First-principles data

Crystal & Space group & System & Functional & Remark & Result & experiment \\
\hline
HgZnSe2 & P-4m2, tetragonal & - & PBEsol & - & ΔHf -0.42 eV/atom & - \\
SrPtSO6 & P312, trigonal & - & MACE-MPA-0 (machine-learned potential) & - & Hill shear modulus 56.69 GPa; VRH-averaged elastic modulus E 145.7 GPa; C11 258.4 GPa; C12 100.7 GPa; C13 55.54 GPa; C33 139.8 GPa & - \\
MgLaNi2As2 & P-3m1 & - & LDA & - & atomic volume 16.5 A^3/atom & - \\
NbOIBr2 & C2, monoclinic & - & HSE06+D3(BJ) & - & calculated lowest direct bandgap 2.065 eV; harmonic mean of the directional hole effective masses 1.475 m_e; Hill shear modulus 13.04 GPa; VRH-averaged elastic modulus E 31.76 GPa; Poisson's ratio νH in the Hill approximation 0.217 & - \\
PtS & P42/m & -0.75% biaxial strain in the (001) plane & GFN1-xTB (tight binding) & - & lowest q = 0 optical phonon frequency ν_opt (minus sign if imaginary) 57.46 cm⁻¹ & - \\
Fe2Al3 & P-3m1, trigonal & - & r2SCAN & - & atomic volume 14.6 A^3/atom & - \\
Sc2GeS & P63/mmc & - & LDA & - & ΔHf -1.49 eV/atom & - \\
Ba2Ga2AlSi & P-4m2, tetragonal & - & r2SCAN & - & ρ_calc 4.656 g cm⁻³; average nearest-neighbour interatomic distance 2.930 Å; mean Al–neighbor distance (4 nearest neighbors) 2.708 Å; mean Si–neighbor distance (4 nearest neighbors) 2.708 Å & - \\
MgLaScIn & F-43m, cubic & - & PBEsol & - & electronic DOS in a window of about ±0.2 eV centered on the Fermi energy 0.802 states/eV per atom; average band velocity magnitude at EF 2.581 10⁵ m/s; Hill shear modulus 27.83 GPa; VRH-averaged elastic modulus E 71.29 GPa; C11 67.92 GPa; C12 47.39 GPa & - \\
Zr3PdAl3Si2 & P-62m, hexagonal & - & LDA & - & electronic DOS in a window of about ±0.2 eV centered on the Fermi energy 0.675 states/eV per atom & - \\
CsTlIn2Cl4 & P2/m, monoclinic & - & HSE06 & - & calculated energy gap 3.07 eV & - \\
Ca3SiO5 & P-43m & - & AM05 & - & harmonic mean of the directional hole effective masses 2.295 m_e & - \\
HfIrCu & Cmcm & +0.8% biaxial strain in the (010) plane & AM05 & - & electronic DOS in a window of about ±0.2 eV centered on the Fermi energy 0.578 states/eV per atom; energy relative to the unstrained structure 1.675 meV/atom; mean in-plane normal stress in the tension-positive convention 2.247 GPa & - \\
Ti4AlGeN2 & P-6m2 & - & r2SCAN & - & electronic DOS in a window of about ±0.2 eV centered on the Fermi energy 0.430 states/eV per atom & - \\
Ta2V & P4/nmm, tetragonal & - & MS0 & - & atomic volume 16.2 A^3/atom & - \\
Pb3SnTe4 & Cmmm, orthorhombic & - & PBEsol & - & atomic volume 32.9 A^3/atom & - \\
K2LiYI6 & R3, rhombohedral & - & PET-MAD-S 1.6 (machine-learned potential) & - & atomic volume 40.8 A^3/atom & - \\
SnBi2S2Te2 & R3m, rhombohedral & - & MACE-MPA-0 (machine-learned potential) & doubtful: it includes the strain energy of another functional's geometry & ΔHf -0.31 eV/atom & - \\
9R-ZnS & R3m & - & PBEsol & - & highest phonon frequency at q = 0 for the cell used in the calculation 336.7 cm⁻¹ & - \\
TlLiCa3O4 & Cm, monoclinic & - & PBEsol & - & polycrystalline shear wave velocity 2.030 km s⁻¹; elastic Debye temperature θD 270.1 K & - \\
NaSbSe2 & R-3m, rhombohedral & - & HSE12s & - & calculated energy gap 1.11 eV & NaSbSe2 (Fm-3m): band gap = 1.3 eV (298 K, approximate) \\
MgAu2SiSe4 & Pmn2_1, orthorhombic & - & PBEsol & doubtful & harmonic mean of the directional hole effective masses 0.542 m_e & - \\
Hf2WSb & P4/mmm, tetragonal & - & rVV10 & - & electronic DOS in a window of about ±0.2 eV centered on the Fermi energy 0.743 states/eV per atom; average band velocity magnitude at EF 3.971 10⁵ m/s & - \\
K2HfNbO6 & Fm-3m, cubic & - & r2SCAN & - & lattice parameter a 8.129 Å; ρ_calc 5.509 g cm⁻³; average nearest-neighbour interatomic distance 2.176 Å & - \\
TiS2 & Pa-3, cubic & - & PBEsol & without LO-TO splitting & ω_max(Γ) 321 cm⁻¹ & - \\
Pb3MgSnS5 & R3m, rhombohedral & - & PET-OMat-S (machine-learned potential) & - & K0 55 GPa & - \\
Al6PAs5 & C222 & - & PET-MAD-S 1.6 (machine-learned potential) & without LO-TO splitting & ω_max(Γ) 417 cm⁻¹ & - \\
SrAgGaGe2 & I-4m2, tetragonal & - & LDA (VWN) & - & calculated energy gap 0.00 eV & - \\
Zr3NiO & Cmcm, orthorhombic & biaxial ε∥ = +1.5%, (010) plane & LDA & - & calculated energy gap 0.00 eV & - \\
CdSbO2Cl & P2_1/m, monoclinic & - & PBE0 & - & calculated energy gap 4.20 eV & - \\
MgCdZn2S3Se & Cm & - & PBEsol & - & total (electronic + ionic) dielectric constant 8.9 & - \\
VTi2SiC4 & P3m1 & on the lattice of TaTi2SiC4 & PBEsol & without LO-TO splitting & ω_max(Γ) 715 cm⁻¹ & - \\